Simulation summary

According to mBJ, thortveitite-type V$_2$Zn$_2$O$_7$ has a mean electron mass of 2.02 m_e. At the DFT-LDA level, cubic AlAu in No. 227 (cell parameters taken from LiAl) (remark: without LO-TO splitting) shows a top optical phonon of 260 cm-1. At the SevenNet-0 (machine-learned potential) level, 4H-SiC in No. 186 shows a shear modulus (Hill average) of 122.5 GPa, a Young's modulus (Hill average) of 306.9 GPa, an energy relative to the P3m1 structure of 0.06 meV/atom, a Poisson's ratio (Hill average) of 0.253, a Vickers hardness (empirical estimate) of 18.49 GPa and a longitudinal speed of sound in a polycrystal of 10.81 km/s. When SiC (P63mc) is measured, the Young's modulus is 405 GPa (4-layer polytype, ceramic, mixed 4H/6H, powder with 3.36 wt% O, 3.15 g/cm3), the Poisson's ratio is 0.21 (4H, 298 K), the Knoop hardness is 23.9 GPa (4-layer polytype, ceramic, 300 g load, mixed 4H/6H, powder with 0.98 wt% O, 3.12 g/cm3) and the longitudinal speed of sound is 13.5 km/s (4H). When SiC (α, P63mc) is measured, the shear modulus is 191 GPa (ceramic, extrapolated to zero porosity). At the PET-OMat-S (machine-learned potential) level, tetragonal KSbO$_2$S in No. 99 (remark: without LO-TO splitting) shows a top optical phonon of 526 cm-1. At the r²SCAN level, Cd3SeTe2 in C222 shows a calculated smallest direct gap of 0.645 eV. At the PET-MAD-S 1.6 (machine-learned potential) level, monoclinic Ru$_2$Sr$_3$S$_7$ in No. 12 (at 1 gigapascals) shows a volume of 21.6 Å³/atom. According to GGA-PBE, monoclinic NiCo$_3$SiGe in No. 6 (+4.5% equibiaxial strain in (010), other strain components zero) has a mean distance to the nearest neighbour of 2.391 Å, a shortest distance from Si to its first shell of neighbours of 2.345 Å and a longest distance from Si to its first shell of neighbours of 2.903 Å. According to rSCAN, orthorhombic FeTeSe in No. 31 (+1.5% axial strain in the [010] direction) has a calculated band gap of 0.48 eV.